Simulation summary

## tetragonal GeO2, Pd at the Ge position (PdGe), charge -1, spin 1/2, about C2h symmetry, nucleus: Ge with 6 O at 1.80 to 1.92 Å, 3.47 Å from the atom with the most spin, mean of 4 alike
HSE06 results
remark: the isotropic part lacks core polarization
isotropic component of the germanium-73 hyperfine tensor: -6.93 MHz
⁷³Ge axial hyperfine parameter b (defined by A∥ = a + 2b): -0.38 MHz

## monoclinic ZrO2, Sr-Ge pair (SrZr–GeZr), charge -1, spin 1/2, about C1 symmetry, nucleus: Ge with 6 O at 1.85 to 2.05 Å, part of the defect, 2.92 Å from the atom with the most spin
DD-PBE0 on HSE06 geometries results
remark: this charge is never the stable one; the isotropic part lacks core polarization
isotropic component of the germanium-73 hyperfine tensor: 6.81 MHz
⁷³Ge axial hyperfine parameter b (defined by A∥ = a + 2b): 0.19 MHz

## zinc-blende SiGe (space group F-43m), vanadium at the Si position, an ordered alloy, charge -1, spin 1, about Td symmetry, nucleus: Ge with 3 Si at 2.38 to 2.39 Å and 1 V at 2.47 Å, 2.47 Å from the atom with the most spin, mean of 4 alike
DD-PBE0 on HSE06 geometries results
remark: the isotropic part lacks core polarization
isotropic component of the germanium-73 hyperfine tensor: 20.2 MHz
⁷³Ge axial hyperfine parameter b (defined by A∥ = a + 2b): 1.10 MHz

## diamond-cubic Ge (space group Fd-3m), P on Ge's site next to a vacancy of Ge, at the measured lattice, charge 0, spin 1/2, about Cs symmetry, nucleus: Ge with 4 Ge at 2.44 to 2.48 Å, 2.48 Å from the atom with the most spin, mean of 2 alike
HSE06 results
remark: probably depends on the cell's size; sensitive to the k-mesh; rough, as it's sensitive to the k-mesh; the isotropic part lacks core polarization
isotropic component of the germanium-73 hyperfine tensor: -6.13 MHz
⁷³Ge axial hyperfine parameter b (defined by A∥ = a + 2b): -2.45 MHz